Calculated properties

Q: What does DFT (PBEsol) give for Co/Ir(111) (single adatom, 3% biaxial compression) (remark: the same calculation in r2SCAN+rVV10 missed its lab check on metal adatoms)?
A: The adsorption energy relative to the free atom (negative = bound) is -4.413 eV.

Q: What does rev-vdW-DF2 give for an isolated Na atom on the clean (101) surface of anatase-phase TiO₂ (remark: the same calculation in r2SCAN+rVV10 missed its lab check on metal adatoms)?
A: The adsorption energy relative to the free atom (negative = bound) is -2.518 eV.

Q: What does DFT (PBEsol) give for an adsorbed Al monomer on ML 1T-ZrS₂ (remark: the same calculation in r2SCAN+rVV10 missed its lab check on metal adatoms)?
A: The adsorption energy relative to the free atom (negative = bound) is -3.162 eV.

Task: estimate the rev-vdW-DF2 result for a single Y adatom on bare β-Mo2N(001) (remark: the same calculation in r2SCAN+rVV10 missed its lab check on metal adatoms).
Answer: adsorption energy relative to the free atom (negative = bound) -4.664 eV

Task: estimate the DFT (PBEsol) result for a single Ta adatom on W(110) under 3% of biaxial compression (remark: the same calculation in r2SCAN+rVV10 missed its lab check on metal adatoms).
Answer: adsorption energy relative to the free atom (negative = bound) -7.800 eV

Q: What does DFT (PBEsol) give for a single W adatom on Cu(100) with Ta in a quarter of its top layer (remark: the same calculation in r2SCAN+rVV10 missed its lab check on metal adatoms; a lower site may have been missed; the adatom is metastable, as it's lower once it enters or rearranges the surface; the adatom is partly embedded, or the surface buckles under it; the added element's arrangement is assumed)?
A: The adsorption energy relative to the free atom (negative = bound) is -6.913 eV.

Task: estimate the DFT (PBEsol) result for a single adsorbed tantalum atom on (111)-oriented aluminum strained 1.5% in biaxial tension (remark: the same calculation in r2SCAN+rVV10 missed its lab check on metal adatoms; the adatom is metastable, as it's lower once it enters or rearranges the surface).
Answer: adsorption energy relative to the free atom (negative = bound) -5.192 eV

Q: What does rev-vdW-DF2 give for a single Ag adatom on monolayer MoSe2 (remark: the same calculation in r2SCAN+rVV10 missed its lab check on metal adatoms)?
A: The adsorption energy relative to the free atom (negative = bound) is -0.697 eV.

Task: estimate the DFT (PBEsol) result for an adsorbed Na monomer on ML 1T-SnS₂ (remark: the same calculation in r2SCAN+rVV10 missed its lab check on metal adatoms).
Answer: adsorption energy relative to the free atom (negative = bound) -2.454 eV

Task: estimate the RPBE result for an isolated Au adatom on Re(0001) (remark: the same calculation in r2SCAN+rVV10 missed its lab check on metal adatoms).
Answer: adsorption energy relative to the free atom (negative = bound) -2.908 eV

Task: estimate the rev-vdW-DF2 result for an adsorbed In monomer on ML 1T-HfS₂ (remark: the same calculation in r2SCAN+rVV10 missed its lab check on metal adatoms).
Answer: adsorption energy relative to the free atom (negative = bound) -2.336 eV

Q: What does RPBE give for Ir/Ti(0001) (single adatom, 3% biaxial compression) (remark: the same calculation in r2SCAN+rVV10 missed its lab check on metal adatoms; the program warned about an electronic state; the clean slab's structure differs between functionals)?
A: The adsorption energy relative to the free atom (negative = bound) is -7.682 eV.